Computed values

* BaLaZrTiN5 [I4/mmm]: r2SCAN+rVV10 (remark: doubtful: it includes the strain energy of another functional's geometry) enthalpy of mixing ΔH_mix from the P4/mmm end members BaLaTi2N5 and BaLaZr2N5 2.521 meV/atom